PBE run on ZrSn2Se3S3, 2D sheet (remark: doubtful: it includes the strain energy of another functional's geometry) finished: mixing enthalpy ΔH_mix with respect to ZrSn2S6 and ZrSn2Se6 in the same 2D structure = -6.238 meV/atom